Computed values

Q: What does r2SCAN give for an O atom (bonded to 2 Ga and 1 Zn at 1.82 to 1.94 Å) in amorphous mixed oxide of indium, gallium and zinc in the atomic proportions 2:1:3 (defect-free, quenched sample 3) (remark: such values missed their lab check; a learned potential made the glass)?
A: The quadrupole coupling C_Q of ¹⁷O is 5.16 MHz and the field-gradient asymmetry η is 0.39.

Q: What does r2SCAN give for a pair made of magnesium at the aluminum position and lanthanum at the aluminum position in alpha-aluminium oxide [No. 167] (charge -1) (remark: such values missed their lab check, which had only other elements)?
A: The initial-state Al 2p binding-energy shift from the perfect crystal (one atom 2.4 Å from the defect's centre) is -0.58 eV and the initial-state Al 2p binding-energy shift from the perfect crystal (one atom 4.1 Å from the defect's centre) is -0.60 eV.

Q: What does PBEsol ΔSCF on r2SCAN geometries give for N on S's site in zinc-blende ZnS [F-43m] (charge -1, atom: S with 4 Zn at 2.32 to 2.42 Å, 3.7 Å from the defect) (remark: such values missed their lab check, which had only other elements)?
A: The core-level S 2p binding-energy shift (relative to the perfect crystal) is -0.45 eV.

Q: What does HSE06 give for F on O's site in amorphous In-Zn oxide (In:Zn = 1:3) (mean over sites) (remark: a learned potential made the glass; not checked against measurements; some sites trap no further electrons; some of its traps are shallow in r2SCAN, and may ionise in a larger cell)?
A: The transition level below conduction band (+1/-1) is -1.33 eV.